According to DFT-PBE, the (11-20) facet of rhombohedral LN in R3c (5.1 Å film) has an E_vac − E_VBM of 6.3 eV.